Simulation summary

Ir2P (Fm-3m), averaged over orientations, single crystal with fully diffuse surfaces
functional: r2SCAN + a Boltzmann size-effect model
remark: not checked against measurements; its bulk resistivity comes from a calculation that missed its lab check; the lattice has imaginary phonons at 295 K in one or more functionals
square-wire resistivity at 295 K (5 nm wide): 21.9 μΩ cm
square-wire resistivity at 295 K (10 nm wide): 12.9 μΩ cm
square-wire resistivity at 295 K (20 nm wide): 8.26 μΩ cm
square-wire resistivity at 295 K (50 nm wide): 5.46 μΩ cm

Heusler Cu2TiAl, orientation-averaged, single crystal, diffuse surface scattering (p = 0)
functional: PBEsol + a Boltzmann size-effect model
remark: not checked against measurements; its bulk resistivity comes from a calculation that missed its lab check
square-wire resistivity at 295 K (5 nm wide): 38.7 μΩ cm
square-wire resistivity at 295 K (10 nm wide): 27.0 μΩ cm
square-wire resistivity at 295 K (20 nm wide): 21.3 μΩ cm
square-wire resistivity at 295 K (50 nm wide): 18.1 μΩ cm

Al4Ca (No. 139), single-crystalline, (101) top surface, I ∥ [010], specularity parameter p = 0 at all surfaces
functional: r2SCAN + a Boltzmann size-effect model
remark: not checked against measurements; its bulk resistivity comes from a calculation that missed its lab check
square-wire resistivity at 295 K (5 nm wide): 43.8 μΩ cm
square-wire resistivity at 295 K (10 nm wide): 30.7 μΩ cm
square-wire resistivity at 295 K (20 nm wide): 24.1 μΩ cm

FeSi-type PtAl, single-crystalline, (110) top surface, I ∥ [001], specularity parameter p = 0 at all surfaces
functional: r2SCAN + a Boltzmann size-effect model
remark: not checked against measurements; its bulk resistivity comes from a calculation that missed its lab check; leaves out conduction by topological surface states
square-wire resistivity at 295 K (5 nm wide): 96.8 μΩ cm
square-wire resistivity at 295 K (10 nm wide): 61.4 μΩ cm
square-wire resistivity at 295 K (20 nm wide): 42.2 μΩ cm